Simulation summary

| Formula | Space group | Functional | Powder d [pm/V] | Largest d with pump and harmonic polarised alike [pm/V] | Miller ratio [pm/V] |
|---|---|---|---|---|---|
| chalcopyrite lithium indium selenide | I-42d, No. 122 | r2SCAN meta-GGA | 16.8 | 23.0 | 0.202 |
| TlNbOBr4 | C2, No. 5 | r2SCAN meta-GGA | 20.5 | 33.1 | 0.274 |
| C12H8CdN2O4S | P-421m | r2SCAN meta-GGA | 0.03 | 0.04 | 0.005 |
| Sr3LaTa3O12 | R3m, No. 160 | r2SCAN meta-GGA | 1.43 | 2.01 | 0.032 |
| CuInGeS4 | I-4, No. 82 | r2SCAN meta-GGA | 38.7 | 52.9 | 0.213 |
| pyrargyrite (silver thioantimonite) | - | r2SCAN meta-GGA | 16.3 | 39.4 | 0.049 |
| LaMgCuP2 | P3m1, No. 156 | r2SCAN meta-GGA | 23.5 | 29.2 | 0.017 |
| beta-lithium gallate | - | r2SCAN meta-GGA | 0.44 | 1.02 | 0.047 |